Q: What does r2SCAN give for Zn5S2SeTe2 (R3m)?
A: The volume per atom is 24 A^3/atom.

Task: estimate the r2SCANh result for NaCd2InSe3S (Cm) (on the lattice of NaCd2GaSe3S).
Answer: calculated lowest direct bandgap 2.156 eV

Task: estimate the r2SCAN+rVV10 result for LaCa2C2 (R-3m).
Answer: volume per atom 24 A^3/atom

Q: What does PBEsol give for BaSrCa2P2O (I4mm)?
A: The volume per atom is 24 A^3/atom.

Task: estimate the MACE-MPA-0 (machine-learned potential) result for Al2GeO5 (Cmcm).
Answer: volume per atom 10 A^3/atom

Task: estimate the WC result for Ca4PCl5 (C2/m) (+2% uniaxial strain along [100]).
Answer: volume per atom 27 A^3/atom

Task: estimate the rev-vdW-DF2 result for LaAgPb (P63mc).
Answer: mean density of states in a window of roughly ±0.2 eV centred on EF 0.200 states/eV per atom

Task: estimate the PET-OMAD-S (machine-learned potential) result for HgCs2ClBr3 (Immm) (biaxially strained by -0.5% in the (100) plane).
Answer: energy difference ΔE with respect to the unstrained lattice 0.203 meV/atom and mean in-plane stress σ∥ (positive = tensile) -0.176 GPa

Task: estimate the PET-OMAD-S (machine-learned potential) result for Mo3IrRhAl3 (P3m1).
Answer: formation energy from the elements -0.3 eV per atom

Q: What does HISS give for AlNaSe2 (C2/c) (biaxially strained by +0.8% in the (001) plane)?
A: The calculated band gap is 4.1 eV.

Q: What does HSE06 give for GaRb2H5 (I4mm)?
A: The effective mass of electrons is 0.78 m₀.

Task: estimate the PET-OMAD-S (machine-learned potential) result for GaSc3O (Pm-3m) (remark: without LO-TO splitting).
Answer: top zone-centre optical mode 551 1/cm

Q: What does optPBE-vdW give for SnCdPb2Te4 (P4mm)?
A: The formation energy from the elements is -0.4 eV per atom.

Q: What does GLLB-SC give for HfSi3C4 (P-4m2)?
A: The effective mass of electrons is 0.38 m₀.

Task: estimate the PBEsol result for Hg2Ge2P3Sb (C2).
Answer: G_VRH 31.35 GPa, Young's modulus (Voigt–Reuss–Hill average) 81.17 GPa, νH 0.295, longitudinal wave velocity of the polycrystalline aggregate 4.053 km s⁻¹, isotropic aggregate VS 2.187 km s⁻¹ and θD from the mean sound velocity 251.6 K

Q: What does r2SCANh give for KLaO2 (P63/mmc)?
A: The calculated band gap is 5.0 eV.

Task: estimate the HSE06 result for Cd2BeO3 (Imm2) (-2.4% (001) biaxial strain, out-of-plane dimension fixed).
Answer: mean nearest-neighbour distance 1.806 angstrom, d_min(O–first shell) 1.596 angstrom and longest O bond length in the first coordination shell 1.774 angstrom

Task: estimate the PBEsol result for Al4Hg3InZn4 (I4mm).
Answer: G_VRH 13.08 GPa, Young's modulus (Voigt–Reuss–Hill average) 36.82 GPa, formation energy referenced to the P4/nmm phases of ZnInAl and ZnHgAl 3.524 meV/atom, νH 0.407, longitudinal wave velocity of the polycrystalline aggregate 3.202 km s⁻¹ and isotropic aggregate VS 1.268 km s⁻¹

Task: estimate the PBEsol result for Al5P2Sb3 (R3m).
Answer: effective mass of electrons 0.15 m₀

Q: What does GFN1-xTB (tight binding) give for Nb2S (P4/nmm)?
A: The volume per atom is 17 A^3/atom.

Q: What does PBEsol give for TiZr2Ca3N6 (C2/m)?
A: The calculated band gap is 0.2 eV.

Task: estimate the PBEsol result for Nb2TaC2 (Immm) (at the lattice parameters of ZrNb2C2).
Answer: ρ(300 K) 30 micro-ohm cm

Q: What does r2SCAN give for MnNiAl (P4/nmm)?
A: The volume per atom is 11 A^3/atom.

Task: estimate the HSE06 result for Ru2SrS4O2 (C2) (biaxially strained by -1% in the (001) plane).
Answer: calculated band gap 0.0 eV

Q: What does HSE06 give for CrIrAu2 (P4/mmm)?
A: The total magnetic moment per atom is 0.9 μB per atom.

Task: estimate the PBEsol result for Cd4PbSe5 (Imm2).
Answer: orientationally averaged effective hole mass (harmonic average) 2.336 m₀ and highest zone-center phonon frequency of the computed cell 187.4 1/cm

Task: estimate the MACE-MPA-0 (machine-learned potential) result for Zn2CuZr3 (P4/mmm).
Answer: frequency of the lowest Γ-point optical mode (negative values denote imaginary frequencies) 86.70 1/cm

Task: estimate the r2SCAN result for ZnCdTe2 (Pmc21) (strained +1.5% in shear between [100] and [001]).
Answer: frequency of the lowest Γ-point optical mode (negative values denote imaginary frequencies) 31.28 1/cm, ε∞ (isotropic average) 7.527 and direction-averaged n(0) 2.744

Q: What does r2SCAN give for ZnMg5S2Se2Te2 (P1)?
A: The formation energy from the elements is -1.3 eV per atom.

Task: estimate the r2SCAN result for CuAl7 (Fm-3m).
Answer: volume per atom 15 A^3/atom

Q: What does PBEsol give for LaSeO3F (P-1) (-1.5% uniaxial deformation along [001])?
A: The frequency of the lowest Γ-point optical mode (negative values denote imaginary frequencies) is 30.75 1/cm, the ε∞ (isotropic average) is 3.012 and the direction-averaged n(0) is 1.736.

Task: estimate the r2SCAN result for Ga4NP2Bi (Pmm2) (remark: doubtful: the k-mesh, or the interpolation on it, may be too coarse).
Answer: unit-cell parameter a 3.634 angstrom, length of lattice vector b 3.912 angstrom, c 11.36 angstrom and average of the 4 shortest interatomic distances from the Bi site 2.775 angstrom